Simulation summary

crystal, space group, method, remark, "E_mix (ref. CrTiZrN3 and CrTiHfN3, both Imm2) [meV per atom]"
ordered CrTiHf0.5Zr0.5N3, C2, DFT (r2SCAN), doubtful: it includes the strain energy of another functional's geometry, -0.005